Simulation summary

With DFT-PBE, we obtain for α-ZrSi (Pnma, No. 62) a density of electronic states g(E) within roughly 0.2 eV on either side of the Fermi level of 0.256 states/eV per atom.